DFT results

Formula, Space group, Theory, Result, measured
La4Mn2Si2H7, "P4mm, tetragonal", DFT (r2SCAN), formation energy -0.70 eV/atom, -
Sc2NiB6, P4/mbm, DFT (PBE), net magnetic moment 0.00 μB/atom, -
FeZrBr6, "C2/c, monoclinic", r2SCAN+U, formation energy -1.32 eV/atom, -
fcc iridium, -, DFT (r2SCAN), net magnetic moment 0.00 μB/atom, -
Fe2Ga2S5, "P63/mmc, hexagonal", r2SCAN+rVV10, density 4.02 g/cm³; energy above competing phases 36 meV/atom; cohesive energy 4.13 eV/atom, -
manganese(III) oxide, "Pbcn, orthorhombic", r2SCAN+U, formation energy -1.95 eV/atom, Mn2O3 (phase not stated): formation enthalpy -959.8 kJ/mol (298 K)
Rb2Al2Se3S, "P-1, triclinic", r2SCAN+rVV10, net magnetic moment 0.00 μB/atom, -
Sb2TeSe2, R3m, r2SCAN+rVV10, density 6.05 g/cm³; energy above competing phases 9 meV/atom; cohesive energy 2.93 eV/atom, -
MnNiBi, "P4/nmm, tetragonal", r2SCAN+rVV10, formation energy -0.04 eV/atom, -
La2MnPoO6, "Fm-3m, cubic", PBE+U, net magnetic moment 0.49 μB/atom, -
antifluorite lithium telluride, -, r2SCAN+rVV10, density 3.45 g/cm³; energy above competing phases -243 meV/atom; cohesive energy 3.09 eV/atom, "density 3.39 g/cm³ (fluorite, X-ray), cohesive energy 2.97 eV per atom (heats of formation)"
YMnBr, "P-3m1, trigonal", r2SCAN+rVV10, largest atomic moment 2.91 μB; magnetisation 0.00 T; size of the spin polarisation at Fermi level 0.0 %; lead of parallel spins over the best other order -314 meV per magnetic atom, -
Y2Be2SiO7, P-421m, DFT (r2SCAN), density 4.42 g/cm³; energy above competing phases -18 meV/atom; cohesive energy 6.81 eV/atom, density 4280 kg/m³
CsCuSe, "R-3c, rhombohedral", r2SCAN+rVV10, formation energy -0.73 eV/atom, -
K2CuPdF6, "I4/mmm, tetragonal", DFT (r2SCAN), net magnetic moment 0.00 μB/atom, -
Nb2IrZn2Ga, "Cmcm, orthorhombic", DFT (r2SCAN), volume 15.0 Å³/atom, -